Computed values

Mg3ZnAl3Ge2 (P31m), Mg_i× defect, simulation box of 27 atoms | EV93 | density of states within about 0.4 eV of the Fermi level: 0.342 states/eV per atom
Mn2AuS4 (Fd-3m) | GGA-PBEsol | density of states within about 0.4 eV of the Fermi level: 0.537 states/eV per atom | spin polarisation near the Fermi level: -61.81 % | largest spin moment on one atom: 2.355 μB
LaNiIn (P31m), Cd substituting for In, 1 in 9 | DFT-LDA | density of states within about 0.4 eV of the Fermi level: 0.734 states/eV per atom
YRu2GeP (I4mm), V_Ge× defect, simulation box of 25 atoms | HSE | density of states within about 0.4 eV of the Fermi level: 0.405 states/eV per atom
Y4SbBi3 (P2/c), Se_Bi defect (site 3 of 3), 1 out of 12 | HSE12s (remark: doubtful) | density of states within about 0.4 eV of the Fermi level: 0.147 states/eV per atom
IrPd3Al4 (R3) | GGA-PBEsol | density of states within about 0.4 eV of the Fermi level: 0.386 states/eV per atom
Y5Zr3N8 (R-3m), V_Y× defect (site 1 of 3), simulation box of 32 atoms | HSE | density of states within about 0.4 eV of the Fermi level: 0.119 states/eV per atom
Ti4Mn3Ir (Pmmm) | GGA-PBEsol | density of states within about 0.4 eV of the Fermi level: 0.844 states/eV per atom | spin polarisation near the Fermi level: -25.07 % | shear modulus (Hill average): 89.83 GPa | Young's modulus (Hill average): 235.5 GPa | highest zone-centre vibration of the computed cell: 316.5 cm⁻¹ | largest spin moment on one atom: 0.541 μB